DFT results

Ge2Sc2O5 [P-3m1], in the unit cell of Ge2Ga2O5 by rev-vdW-DF2 => mean distance to the nearest neighbour 2.153 Å, mean distance from the Sc site to its 3 nearest neighbours 1.966 Å
titanium dioxide (TiO2) [Pca21], in the unit cell of HfO2 by PBEsol => mean distance to the nearest neighbour 1.908 Å, mean distance from the Ti site to its 7 nearest neighbours 2.145 Å
Ba2CaIrO6 [Fm-3m], +2.4% uniaxial strain along [001], other dimensions held by PBE (remark: not the ground state) => mean distance to the nearest neighbour 2.195 Å, shortest distance from Ca to its first shell of neighbours 2.277 Å, longest distance from Ca to its first shell of neighbours 2.353 Å
VWSe4, sheet, on the lattice of NbWSe4 by r2SCAN => mean distance to the nearest neighbour 2.517 Å, height between the outermost atoms 3.176 Å, mean distance from the V site to its 6 nearest neighbours 2.512 Å
BaPCl [Cc], -3% biaxial strain in the (001) plane, other dimensions held by r2SCAN => mean distance to the nearest neighbour 2.540 Å, shortest distance from Cl to its first shell of neighbours 2.241 Å, longest distance from Cl to its first shell of neighbours 2.241 Å
HfVSSe3, sheet by PBE => mean distance to the nearest neighbour 2.510 Å, height between the outermost atoms 3.271 Å, lattice constant a 3.545 Å, lattice constant b 12.35 Å, mean distance from the V site to its 6 nearest neighbours 2.518 Å
TaNbV2O10 [P4], +1.12% shear strain between [100] and [001] by PBEsol => mean distance to the nearest neighbour 1.738 Å, shortest distance from Ta to its first shell of neighbours 1.834 Å, longest distance from Ta to its first shell of neighbours 2.168 Å
PtPdTe2S2 [Pm], ε_biax = +1.6% in the (001) plane, all other strains zero by r²SCAN+D3(BJ) => mean distance to the nearest neighbour 2.533 Å, shortest distance from S to its first shell of neighbours 2.463 Å, longest distance from S to its first shell of neighbours 2.602 Å
intermetallic Ni3Ga4 [C2/m], +4.5% shear, axes [010] and [100] by PBEsol => mean distance to the nearest neighbour 2.385 Å, shortest distance from Ga to its first shell of neighbours 2.371 Å, longest distance from Ga to its first shell of neighbours 2.526 Å
Sn3Si5 [P3m1], on the lattice of Ge3Si5 by PBE => mean distance to the nearest neighbour 2.367 Å, mean distance from the Sn site to its 4 nearest neighbours 2.553 Å
intermetallic PdAuSn8 [C222], ε_biax = +1.5% in the (001) plane, all other strains zero by PBEsol => mean distance to the nearest neighbour 2.815 Å, shortest distance from Sn to its first shell of neighbours 2.805 Å, longest distance from Sn to its first shell of neighbours 3.097 Å
tungsten vanadium sulfide (WVS4) [P-6m2], +1% uniaxial deformation along [1-100], cell otherwise fixed by PBE+D3(BJ) => mean distance to the nearest neighbour 2.375 Å, shortest distance from S to its first shell of neighbours 2.345 Å, longest distance from S to its first shell of neighbours 2.412 Å
Ba3N [P63/mcm], +1% uniaxial strain along [0001], other dimensions held by PBE => mean distance to the nearest neighbour 2.745 Å, shortest distance from Ba to its first shell of neighbours 2.745 Å, longest distance from Ba to its first shell of neighbours 2.745 Å
Au5HCl4 [I4/mmm], in the unit cell of Au5HBr4 by r²SCAN+D3(BJ) => mean distance to the nearest neighbour 2.207 Å, mean distance from the Cl site to its 2 nearest neighbours 2.463 Å
indium thallium gallium selenide (InTl2GaSe4) [P2/m], ε_biax = +1.5% in the (001) plane, all other strains zero by PBEsol => mean distance to the nearest neighbour 2.818 Å, shortest distance from In to its first shell of neighbours 2.768 Å, longest distance from In to its first shell of neighbours 2.780 Å
In2Ga2SSe3, sheet, -1.5% equibiaxial in-plane strain by PBEsol => mean distance to the nearest neighbour 2.444 Å, height between the outermost atoms 5.217 Å, shortest distance from In to its first shell of neighbours 2.543 Å, longest distance from In to its first shell of neighbours 2.635 Å